α-cristobalite SiO2(101) slab terminated with OCH3 at 4.9 groups/nm², MoOCl4 adsorbed, 1.63 nm² cell, gas at 10 Pa by transition-state theory on rev-vdW-DF2//r²SCAN+rVV10 (remark: not checked against measurements) → base-10 logarithm of the equilibrium fractional coverage of the intact adsorbate at 250 °C, without reactions -9.4
Ru(0001), with a quarter layer of O in hcp hollows (2×2), HfCl4 adsorbed on a full inhibitor layer of aniline (bound by aniline → C6H6N* + ½ H2; 4.0 per nm²), less one molecule per cell,, 1.76 nm² cell, gas at 10 Pa by transition-state theory on optB88-vdW//r²SCAN+rVV10 (remark: not checked against measurements; with estimated vibrations) → base-10 logarithm of the equilibrium fractional coverage of the intact adsorbate at 250 °C, without reactions 0.0
clean W(110) surface, reaction [C6H5N]H* + Hf(NMe2)4 → [C6H5N]Hf(NMe2)3* + HNMe2 (Hf(NMe2)4 = tetrakis(dimethylamido)hafnium) at a full inhibitor layer of aniline (bound by aniline → C6H6N* + ½ H2; 2.7 per nm²), less one molecule per cell,, 1.48 nm² cell, gas at 10 Pa by transition-state theory on optB88-vdW//r²SCAN+rVV10 (remark: not checked against measurements; its electronic state is in doubt; with estimated vibrations) → Arrhenius activation energy of the surface reaction starting from the adsorbed state at 250 °C 0.43 eV, log10[k(250 °C)/s⁻¹] for the adsorbed precursor state reacting 4.4, log10 of the backward rate constant (s⁻¹) at 250 °C 7.2, log10 γ (γ = reaction probability per collision) at 250 °C -4.5
O-terminated TiN(111) with 1 ML O on the sites of the next N layer and H on 1/3 of the O atoms, tricarbonyl(trimethylenemethane)ruthenium adsorbed on a full inhibitor layer of 3-hexyne (bound by hexyne + H* → C6H11*; 3.1 per nm²), less one molecule per cell,, 1.62 nm² cell by transition-state theory on r²SCAN+rVV10 (remark: not checked against measurements; with estimated vibrations) → log10 of the first-order rate constant for molecular desorption in s⁻¹ at 150 °C 12.5
aminated monoclinic HfO2(001), with 3.8 bridging NH2 and 3.8 bridging OH per nm², reaction N-H* + Ru(EtCp)2 → N-Ru(EtCp)* + EtCpH (Ru(EtCp)2 = bis(ethylcyclopentadienyl)ruthenium), 1.06 nm² cell, gas at 10 Pa by transition-state theory on ωB97M-V//r²SCAN+rVV10 (remark: r2SCAN+rVV10 missed its lab check on sticking probabilities; crowded by its periodic images; the slab has a lower form; with estimated vibrations) → common logarithm of the net per-site reaction rate in s⁻¹ at 150 °C, competition from other reactions ignored -20.7, common logarithm of the net per-site reaction rate in s⁻¹ at 250 °C, competition from other reactions ignored -17.0, common logarithm of the net per-site reaction rate in s⁻¹ at 350 °C, competition from other reactions ignored -14.4, common logarithm of the net per-site reaction rate in s⁻¹ at 450 °C, competition from other reactions ignored -12.5
amorphous MoO3 surface bearing 4.1 OH groups per square nanometer, a model of the native oxide on Mo metal, reaction Ru(PhEt)(Et-chd) → Ru(PhEt)* + Et-chd (Ru(PhEt)(Et-chd) = (1-ethyl-1,4-cyclohexadiene)(ethylbenzene)ruthenium), 1.46 nm² cell by rev-vdW-DF2//r²SCAN+rVV10 (remark: not checked against measurements; one patch of a glass that a learned potential made) → reaction energy to the fully separated products, referenced to the separated reactants -0.71 eV
bare Cu(111), reaction Hf(NMe2)4 → Hf(NMe2)3* + NMe2* (Hf(NMe2)4 = tetrakis(dimethylamido)hafnium) at a full inhibitor layer of octylphosphonic acid (bound by OctPO3H2 → PC8H18O3* + ½ H2; 5.4 per nm²), 1.48 nm² cell, gas at 10 Pa by transition-state theory on rev-vdW-DF2//r²SCAN+rVV10 (remark: not checked against measurements; a surface atom is drawn up, over an unknown barrier; from a constrained structure, not a true saddle; its electronic state is in doubt; the inhibitors move aside, over an unknown barrier; with estimated vibrations) → Arrhenius activation energy of the surface reaction starting from the adsorbed state at 250 °C 4.40 eV, log10[k(250 °C)/s⁻¹] for the adsorbed precursor state reacting -32.5, log10 γ (γ = reaction probability per collision) at 250 °C -48.1
hydroxylated (0001) surface of wurtzite ZnO with 5.6 bridging OH groups per nm², reaction Mo(CO)6 → Mo(CO)5* + CO, 1.08 nm² cell, gas at 10 Pa by transition-state theory on r²SCAN+rVV10 (remark: this method missed its lab check on sticking probabilities; the polar slab has an unscreened field) → common logarithm of the net per-site reaction rate in s⁻¹ at 150 °C, competition from other reactions ignored -4.6, common logarithm of the net per-site reaction rate in s⁻¹ at 250 °C, competition from other reactions ignored -3.7, common logarithm of the net per-site reaction rate in s⁻¹ at 350 °C, competition from other reactions ignored -3.1, common logarithm of the net per-site reaction rate in s⁻¹ at 450 °C, competition from other reactions ignored -2.6
bare Rh(111), reaction Hf(NMe2)4 → C8H23HfN4* + H* (by C-H scission; Hf(NMe2)4 = tetrakis(dimethylamido)hafnium), 0.99 nm² cell by optB88-vdW//r²SCAN+rVV10 (remark: not checked against measurements; its electronic state is in doubt; r2SCAN+rVV10's magnetism here may be an artefact) → ΔEr for forming the adsorbed products from the non-interacting reactants -3.56 eV
a-Al2O3 slab with 7.2 surface OH per nm², reaction O-H* + InMe3 → O-InMe2* + CH4 (InMe3 = trimethylindium) at a full inhibitor layer of aniline (bound by aniline + OH* → C6H6N* + H2O; 4.5 per nm²), less one molecule per cell,, 1.11 nm² cell by r²SCAN+rVV10 (remark: one patch of a glass that a learned potential made; the slab has a lower form) → length of the reacting H–C bond in the transition-state structure 1.48 Å, length of the reacting In–O bond in the transition-state structure 2.33 Å, length of the reacting O–H bond in the transition-state structure 1.18 Å, length of the reacting In–C bond in the transition-state structure 3.36 Å
native cobalt oxide, modelled as wurtzite CoO(0001) with 5.7 bridging OH/nm², H2O adsorbed on a full inhibitor layer of (dimethylamino)trimethylsilane (bound by SiMe3(NMe2) + H* → SiC3H9* + C2H7N; 2.8 per nm²), 1.40 nm² cell, gas at 10 Pa by transition-state theory on rev-vdW-DF2//r²SCAN+rVV10 (remark: r2SCAN+rVV10 missed its lab check on layers' densities and losses; includes a rearrangement of the surface; this method nearly closes the oxide's gap) → base-10 logarithm of the equilibrium fractional coverage of the intact adsorbate at 250 °C, without reactions -8.8
clean Mo(110) surface, reaction [C4H12O3Si]* + Mo(CO)6 → [C4H12O3Si]Mo(CO)5* + CO at a full inhibitor layer of butyltrihydroxysilane (bound by Si(nBu)(OH)3 → SiC4H11O3* + ½ H2; 5.2 per nm²), less one molecule per cell,, 1.54 nm² cell, gas at 10 Pa by transition-state theory on optB88-vdW//r²SCAN+rVV10 (remark: not checked against measurements; from a constrained structure, not a true saddle; the reference layer relaxed to a lower form; with estimated vibrations) → log10[k(250 °C)/s⁻¹] for the adsorbed precursor state reacting -36.6